{"formula": "intermetallic SrCuAl", "sg": "C2/m", "xc": "r2SCAN meta-GGA", "nearest neighbours (Cu–Al) [Å]": 2.44, "nearest neighbours (Sr–Cu) [Å]": 2.97}
{"formula": "intermetallic CaAuBi", "sg": "R3m", "xc": "r2SCAN+rVV10", "reflectance (450 nm) [%]": 47, "reflectance (550 nm) [%]": 47, "reflectance (633 nm) [%]": 46, "reflectance (650 nm) [%]": 47}
{"formula": "PbVF5", "sg": "I4/m", "xc": "r2SCAN+U shifted to the HSE06 gap", "onset of direct absorption at 1 per μm [eV]": 3.62, "theoretical onset above band gap [eV]": 0.75, "onset of direct absorption at 10 per μm [eV]": 3.66, "direct absorption at 589 nm [per μm]": 0.00, "efficiency of an ideal solar cell 0.5 μm thick by direct absorption [%]": 0.7}
{"formula": "C17H9Cl2NO3Pb", "sg": "P-1", "xc": "r2SCAN+rVV10", "energy of formation [eV/atom]": -0.24}
{"formula": "Ce5C2Cl9", "sg": "P-1", "xc": "r2SCAN+U", "mean Bader charge (Ce) [e]": 1.90, "mean Bader charge (C) [e]": -1.32, "mean Bader charge (Cl) [e]": -0.76}
{"formula": "UBa2Na2O2S4", "sg": "P-1", "xc": "r2SCAN meta-GGA", "hole mass (at 5° from [1−10]) [m_e]": 1.7, "hole mass (at 19° from [11−1]) [m_e]": 4.3, "hole mass (at 12° from [111]) [m_e]": 6.4}
{"formula": "Hf3AuIn2", "sg": "P4/mmm", "xc": "r2SCAN meta-GGA", "remark": "metallic, and in good metals electrons carry most of the heat", "bulk over shear modulus": 2.01, "longitudinal sound speed [km/s]": 3.90, "transverse sound speed [km/s]": 2.13, "mean sound speed [km/s]": 2.38, "Debye temperature [K]": 259, "minimum lattice thermal conductivity [W/(m K)]": 0.61}
{"formula": "intermetallic SrLaAuSn", "sg": "F-43m", "xc": "r2SCAN meta-GGA", "reflectance (450 nm) [%]": 60, "reflectance (550 nm) [%]": 60, "reflectance (633 nm) [%]": 53, "reflectance (650 nm) [%]": 51}
{"formula": "Rh4GaAs (rhodium gallium arsenide)", "sg": "Pmc2_1", "xc": "r2SCAN meta-GGA", "field gradient Vzz (Ga) [×10²¹ V/m²]": 3.97, "field gradient's asymmetry (Ga)": 0.45, "quadrupole coupling size (Ga) [MHz]": 16.4, "highest NQR line (Ga) [MHz]": 8.49, "field gradient Vzz (As) [×10²¹ V/m²]": 5.90, "field gradient's asymmetry (As)": 0.35}
{"formula": "Al3SnB4O12", "sg": "R32", "xc": "r2SCAN meta-GGA", "mean electron mass [m_e]": 4.00}
{"formula": "intermetallic BaAgBi2", "sg": "P4/nmm", "xc": "r2SCAN+rVV10", "wavelength (dip in reflectance) [nm]": 550, "reflectance (dip in reflectance) [%]": 17}
{"formula": "Ba2MnGaS5 (barium manganese gallium sulfide)", "sg": "Cmc2_1", "xc": "r2SCAN+rVV10", "mean electron mass [m_e]": 1.90}
{"formula": "Mg2Co3CrS8 (magnesium cobalt chromium sulfide)", "sg": "R-3m", "xc": "r2SCAN meta-GGA", "electron mass (in the ab plane) [m_e]": 0.79, "electron mass (along c) [m_e]": 0.91}
{"formula": "intermetallic Sc2RhAg", "sg": "P4/mmm", "xc": "r2SCAN meta-GGA", "unscreened plasma energy of free electrons [eV]": 5.50, "least unscreened plasma energy over polarisations [eV]": 5.22, "lowest plasmon [eV]": 11.55, "plasmonic quality −ε1/ε2 at 633 nm": 0.39, "sunlight absorbed by an opaque piece [%]": 42, "daylight through a 10 nm film [%]": 50}
{"formula": "intermetallic Ba8Pt3Au2", "sg": "C2/m", "xc": "r2SCAN meta-GGA", "elastic constant (C46) [GPa]": -0.6}
{"formula": "Ti2Pd2InSb (titanium palladium indium antimonide)", "sg": "I-42d", "xc": "r2SCAN meta-GGA", "electrons per atom (filled shells, In 5p)": 2.6, "band centre from the valence band top (filled shells, In 5p) [eV]": -2.01, "electrons per atom (filled shells, Sb 5s)": 1.6, "band centre from the valence band top (filled shells, Sb 5s) [eV]": -10.03, "electrons per atom (filled shells, Sb 5p)": 3.7, "band centre from the valence band top (filled shells, Sb 5p) [eV]": -3.43}